C2NbSi (space group P63mc) | PBEsol | average volume per atom 12.1 A^3/atom
Br6Mg2Sn, ultrathin sheet | PBE | E_f -1.35 eV/atom
PtSn2Y (space group P4/mmm) | PBEsol | average volume per atom 21.2 A^3/atom
KSbZn (space group P63mc) | PBEsol | a-axis lattice constant 4.513 Å | c lattice constant 11.70 Å | crystal density 3.640 g cm⁻³ | avg. NN distance r_NN 2.889 Å
AgAuCd2 (space group Fm-3m) | MACE-MPA-0 (machine-learned potential) | lowest zone-centre optic mode frequency (negative when imaginary) 74.29 cm⁻¹
Ba3O9Ti2Zr (space group Pmm2), at a pressure of 1.5 GPa | r2SCAN+rVV10 | m_e* 0.81 m_0
Al3O6Y (space group R3) | PBEsol | average volume per atom 9.6 A^3/atom
CuTa (space group Pm-3m), initial space group P4/mmm | PBE (remark: doubtful) | average DOS within approximately ±0.2 eV of the Fermi level 0.477 states/eV per atom | mean Fermi velocity ⟨v_F⟩ 3.456 10⁵ m/s